DFT results

Within r²SCAN, La1 Pd1 [P21/m, No. 11] is found to have a bulk modulus of 70 GPa.
Within GGA-PBEsol, Mg2InN [P63/mmc] is found to have a bulk modulus of 64 GPa.
Pb2 Ru1 [I4/mcm, No. 140] was studied in r²SCAN, where its bulk modulus equals 102 GPa.
Mo3 Nb3 W2 [P-1, No. 2] was studied in PET-OMAD-S (machine-learned potential), where its bulk modulus equals 225 GPa.
Within GGA-PBEsol, As5 Ga2 In4 P1 [Pm, No. 6] is found to have a bulk modulus of 61 GPa.
Cd1 Cl6 Rb1 Sb1 [P312, No. 149] was studied in r²SCAN, where its bulk modulus equals 15 GPa.
Ag2 Al2 Cu1 [R-3m, No. 166] was studied in PET-OMat-S (machine-learned potential), where its bulk modulus equals 95 GPa.
Lu3 Si4 Y1 [Cm, No. 8] was studied in PET-MAD-S 1.6 (machine-learned potential), where its bulk modulus equals 87 GPa.